{"compound": "PdV4(100) surface", "space_group": "Fmmm, No. 69", "system": "6.1 Å film", "method": "WC", "remark": "doubtful: it includes the strain energy of another functional's geometry", "surface energy γ [J m-2]": 2.7}
{"compound": "Fe2ThGe2(101) surface", "space_group": "I4/mmm, No. 139", "system": "7.5 Å film", "method": "rVV10", "remark": "doubtful: it includes the strain energy of another functional's geometry", "surface energy γ [J m-2]": 1.9}
{"compound": "Sc3SiTe2", "space_group": "C2/m", "system": "(010) surface, 12.0 Å film", "method": "r2SCAN+SOC", "remark": "doubtful: it includes the strain energy of another functional's geometry", "surface energy γ [J m-2]": 1.4}
{"compound": "Pt2Ta(001) surface", "space_group": "Pnma, No. 62", "system": "12.8 Å film", "method": "r²SCAN", "surface energy γ [J m-2]": 2.2}